B3LYP-D4/C-PCM gives transition state 1 in the aqueous-phase Hf–O scission of the HfO₂ model cluster Hf(OH)₃-OHf(OH)₃ by H₃PO₄ (1 further explicit water, etchant at 1 mol/L, a path on which the metal first binds the new group; at this point: Hf-O forms) a Hf-O bond distance (bond to the leaving group) of 1.971 Å, an imaginary frequency magnitude of 70 1/cm, a r(Hf–O, forming) of 3.220 Å and an angle between the incoming and leaving groups at the reaction center of 82 °.